DFT results

SG4 predicts that a (100)-oriented monoclinic W5Ag2 surface (#12) (9.2 Å film) has a DOS near E_F (about ±0.2 eV) of 0.640 states/eV per atom. r2SCAN+SOC gives Cd substituting for Pt in fluorite-type PtSn2 (Fm-3m) (1 in 8) (remark: doubtful) a ΔE_sub of 2.44 eV. PET-OMat-S (machine-learned potential) predicts that monoclinic ruthenium monophosphide (#12) has a bulk modulus B of 203 GPa. HISS+SOC predicts that a (100)-oriented tetragonal LaAgO surface (#129) (8.0 Å film) has a valence band maximum below the vacuum level of 2.49 eV. r2SCAN gives tetragonal Ag6Al (#139) a cell volume per atom of 17.0 A^3/atom. r2SCAN predicts that a (010)-oriented orthorhombic Cu2AsSe2S surface (#36) (3.7 Å film) (remark: doubtful) has a DOS near E_F (about ±0.2 eV) of 0.472 states/eV per atom. rev-vdW-DF2 predicts that a (110)-oriented monoclinic V2TaNb2C5 surface (#12) (11.6 Å film) has an electron work function of 4.51 eV. HSE06 predicts that tetragonal GdCu2Ge2 (#139) (remark: doubtful: it includes the strain energy of another functional's geometry) has an enthalpy of formation of -0.55 eV per atom. PBEsol predicts that a Bi_{Hf} center (site 2 of 3) in monoclinic ordered Hf0.75Ti0.25S2 (#3) (1 in 6) has a computed largest eigenvalue gap in the neighborhood of the Fermi level of 0.582 eV and a computed electronic gap between occupied and empty levels of 0.000 eV. vdW-DF-cx gives Ag substituting for Pd (site 1 of 2) in Sr8Pd5Au (I-4) (20% Ag) a DOS near E_F (about ±0.4 eV) of 0.479 states/eV per atom. PBEsol predicts that a sheet of americium oxybromide (remark: doubtful) has a DOS near E_F (about ±0.4 eV) of 1.437 states/eV per atom and a spin polarisation in the vicinity of the Fermi level of 100 %. HSEsol gives a (100)-oriented orthorhombic ScNbPt2Sn2 surface (#31) (8.8 Å film) an electron affinity χ of 4.13 eV. GAM gives the (110) surface of CoNi3Cu2 (P4mm) (7.0 Å film) (remark: doubtful) a spin polarisation in the vicinity of the Fermi level of -74.64 %. PBEsol predicts that an Al_{In} (q = 0) center (site 1 of 2) in orthorhombic Sc4In2AlN7 (#44) (28-atom cell, from the pure elements) has a formation enthalpy of -2.81 eV. PBEsol+DMFT predicts that monoclinic NbSeBr3 (#13) has a maximum PM-phase persistent d-shell moment of 0.000 Bohr magnetons and an instantaneous d-shell moment (maximum over sites) of 1.581 Bohr magnetons. r2SCAN predicts that a (10-10)-oriented trigonal Mg4Rh2Ag3 surface (#164) (7.7 Å film) has an average nearest-neighbor distance ⟨d_NN⟩ of 2.640 angstrom, a slab thickness d between the centres of the outermost atoms of 6.686 angstrom and a shortest interatomic distance d_min of 2.544 angstrom. r2SCAN+D3(BJ) predicts that W2S3Se (Pc) has a computed direct gap E_g,dir of 1.692 eV. r2SCAN predicts that a (10-10)-oriented trigonal In6N3PAs2 surface (#157) (11.5 Å film) has an electron affinity χ of 4.66 eV. r2SCAN+D3(BJ) predicts that a Cl_{S} center (next to 2 Pd and 1 Pt) in monoclinic PtPdS4 (#12) (1 in 24) has an a-axis length of 11.18 angstrom, a b-axis length of 3.518 angstrom, a cell parameter along the c axis of 6.090 angstrom, an average distance from the dopant site to its 3 nearest neighbors of 2.548 angstrom and a ΔV_atom/V_atom of 0.337 %. MACE-MPA-0+D3(BJ) (machine-learned potential) predicts that a neutral Cd-on-Sn antisite (site 3 of 3) in Cd2Sn3ZnO6 (Cm) (24-atom cell, from the pure elements) has a formation enthalpy of 1.78 eV. MS2 gives a neutral O interstitial in Mg3PtPd2Zn3 (P-62m) (27-atom cell, from the pure elements) (remark: doubtful: it includes the strain energy of another functional's geometry) a formation enthalpy of -2.33 eV. LDA gives Sr4Ag4Te3SBr4 (I4mm) (remark: doubtful: it includes the strain energy of another functional's geometry) an enthalpy of formation of -1.42 eV per atom. r2SCAN predicts that a (10-10)-oriented rhombohedral MgNi4Ga3 surface (#166) (4.7 Å film) (remark: doubtful: the cells may differ in a second way, such as a distortion that only some of them made, so their differences needn't come from the stated change) has a DOS near E_F (about ±0.2 eV) of 0.578 states/eV per atom. PET-MAD-S 1.6+D3(BJ) (machine-learned potential) gives tetragonal K3RbCl8F4 (#139) a highest Γ-point phonon frequency of the simulation cell of 479.4 cm^-1 and an enthalpy of mixing ΔH_mix from the P4/mmm end members RbCl2F and KCl2F of 1.338 meV per atom. HSE06 gives the (0001) surface of Pd2Sn4Sb (R-3m) (9.5 Å film) (remark: doubtful: it includes the strain energy of another functional's geometry) a specific surface energy of 0.65 J m-2. PBEsol predicts that a neutral Ru vacancy in RuNiCuAl3 (P3m1) (36-atom cell, from the pure elements) has a formation enthalpy of 1.08 eV. r2SCAN gives a neutral Pd vacancy (next to 4 Au, 5 Pd and 3 Zr) in ZrPd6Au2 (C2/m) (36-atom cell) an average outward displacement of the defect's nearest neighbors of -0.037 angstrom and a displacement d_max of the most displaced host atom of 0.083 angstrom. HSE06 predicts that a (100) film of HfMo2Ga2 (about 10 Å thick (on the ordered crystal's own axes), with In for the outermost Ga) has a DOS near E_F (about ±0.2 eV) of 0.500 states/eV per atom. PBEsol predicts that a Se_{Te} center (site 2 of 3) in monoclinic Sc5Te8 (#12) (1 in 16) has a ΔE_sub of -0.68 eV. vdW-DF2 predicts that a (100)-oriented tetragonal V7Ge surface (#139) (4.2 Å film) has an electron work function of 4.59 eV. HSE06 predicts that Bi substituting for Sb in Cs2SnSb2 (C2/c) (1 in 12) has a ΔE_sub of 0.20 eV. PBEsol+D3(BJ) gives Bi substituting for S (site 2 of 2) in Ga3Se2S (P3m1) (1 in 6) (remark: doubtful) a total spin moment m_s of the cell of 0.147 Bohr magnetons and a maximum spin magnetic moment on a single atom of 0.020 Bohr magnetons.